DFT-PBEsol run on BaPO3 (Fm-3m) finished: energy of formation = -2.02 eV per atom
DFT-PBEsol run on Be₄GeRu (No. 216) finished: energy of formation = -0.25 eV per atom
DFT (LDA) run on O₄SnV (No. 31) (remark: doubtful: it includes the strain energy of another functional's geometry) finished: energy of formation = -2.26 eV per atom
DFT-PBEsol run on Cs2RuCl2Br4 (I4/mmm) finished: energy of formation = -1.21 eV per atom